PtTeY$_2$ [R$\bar{3}$m] was studied in DFT-r2SCAN, where its density of states N(E) averaged over approximately E$_F$ ± 0.2 eV equals 0.564 states/eV per atom, its average v$_F$ equals 3.428 10⁵ m/s, its direction-averaged ω$_p$ equals 2.953 eV, its ħω_p,ab equals 2.698 eV, its Drude plasma energy ħω_p along the c axis equals 3.407 eV and its orientation-averaged ρλ product equals 24.47 10⁻¹⁶ Ω m². Within AM05, AlAu$_2$Mg [P4/mmm] is found to have a volume per atom of 16.6 Å³ per atom. Within DFT-HSE06, RhSi$_2$ [Fm$\bar{3}$m] (remark: without LO-TO splitting) is found to have an ω$_{max}$(Γ) of 291 cm⁻¹. Within DFT-r2SCAN, Br$_5$Cs$_2$MoO [I4mm] (ε$_{biax}$ = -1.5% in the (001) plane) is found to have a volume per atom of 34.2 Å³ per atom.